[r2SCAN] WC (space group Immm), oxygen on the carbon site (OC), biaxial ε∥ = -1.5% on (110), doping level 1/16: ΔE_sub = -2.52 eV
[RPBE] GaBP2 (space group P-4m2), Sn substituting for Ga, 1 in 8 (remark: doubtful: it includes the strain energy of another functional's geometry): ΔE_sub = 2.02 eV
[PBE] IrO2 (space group P42/mnm), N substituting for O, 1 in 16 (remark: doubtful: it includes the strain energy of another functional's geometry): ΔE_sub = 1.60 eV
[r2SCAN] cubic Hf₃N₄ (space group I-43d), carbon on the nitrogen site (CN), 1/16 substitution: ΔE_sub = 3.65 eV
[PET-OMat-S (machine-learned potential)] TiCoAgAl (space group P4mm), Hf substituting for Ti, under -3.6% of biaxial strain in the (001) plane, 1 in 8: ΔE_sub = 0.25 eV
[PBEsol] costibite CoSbS (space group Pmn2₁), iron on the cobalt site (FeCo), 1/8 substitution (remark: doubtful): ΔE_sub = 0.19 eV
[r2SCAN] HfNb₃C₄ (space group R-3m), zirconium on the hafnium site (ZrHf), 1/4 substitution (remark: doubtful): ΔE_sub = 0.24 eV
[PBEsol] PbRu₃O₈ (space group C2/m), iron on the ruthenium site (FeRu) (site 2 of 2), 1/6 substitution: ΔE_sub = -0.18 eV
[MACE-MPA-0+D3(BJ) (machine-learned potential)] Ga₂SeS (space group P-6m2), cadmium on the gallium site (CdGa) (next to 1 Ga and 3 S), 1/16 substitution: ΔE_sub = 0.77 eV
[MACE-MPA-0 (machine-learned potential)] wollastonite (CaSiO₃) (space group P-1), boron on the silicon site (BSi) (site 2 of 3), 1/6 substitution: ΔE_sub = 3.29 eV
[SevenNet-0 (machine-learned potential)] B2 BeCo, copper on the beryllium site (CuBe), 1/16 substitution: ΔE_sub = 1.62 eV
[LDA] Ge₇Sn (space group P3m1), arsenic on the germanium site (AsGe) (site 6 of 7), 1/28 substitution: ΔE_sub = 0.35 eV